Simulation summary

Formula & Case & Functional & Remark & Result \\
\hline
bare Ru(0001) & reaction RuO4 → RuO3* + O* at a full inhibitor layer of butanoic acid (bound by nPrCOOH → C4H7O2* + ½ H2; 6.3 per nm²), 1.57 nm² cell & rev-vdW-DF2//r2SCAN+rVV10 & not checked against measurements; the inhibitors move aside, over an unknown barrier & reaction energy (from the separated reactants to the adsorbed products) -2.78 eV \\
bare Mo(110) & reaction [C6H5N]H* + Al(iBu)3 → [C6H5N]Al(iBu)2* + isobutane (Al(iBu)3 = triisobutylaluminium) at a full inhibitor layer of aniline (bound by aniline → C6H6N* + ½ H2; 2.6 per nm²), 1.54 nm² cell, gas at 10 Pa & transition-state theory on r2SCAN+rVV10 & not checked against measurements; with estimated vibrations & log10 of the rate constant of desorption of the gaseous product in s⁻¹ (250 °C) 11.0; log10 of the reaction probability per collision (250 °C) -6.5 \\
a-Ta₂O₅ (4.7 OH/nm²) bearing O-MoO₂Br* from O-H* + MoO₂Br₂ → O-MoO₂Br* + HBr & reaction MoO2Br* + H2 → MoHO2* + HBr, 1.27 nm² surface unit cell, gas-phase pressure of 10 Pa & transition-state theory on optB88-vdW//r2SCAN+rVV10 & not checked against measurements; one patch of a glass that a learned potential made; the precursor's own reaction is doubtful; the slab has a lower form & log10 of the reverse rate constant in s⁻¹ (250 °C) 9.6; Arrhenius activation energy of desorption of the gaseous product (250 °C) 0.31 eV; log10 of the rate constant of desorption of the gaseous product in s⁻¹ (250 °C) 11.8; log10 of the reaction probability per collision (250 °C) -16.9 \\
hydrogen-terminated silicon (110) surface with one H atom on each topmost Si & reaction Si-H* + MoOCl4 → Si-MoOCl3* + HCl, 1.25 nm² surface unit cell & optB88-vdW//r2SCAN+rVV10 & r2SCAN+rVV10 missed its lab check on barriers; a lower path may exist; a spin crossing wasn't calculated; an electron probably moves on adsorption; its electronic state is in doubt & activation barrier (from the adsorbed state) 1.50 eV \\